| Crystal | Symmetry | Method | Result |
|---|---|---|---|
| CaMg2Cu2 | I4/mmm | r2SCAN | calculated band gap 0.00 eV |
| Tl5BiGe2I12 | R3 | optB86b-vdW | formation energy -0.46 eV per atom |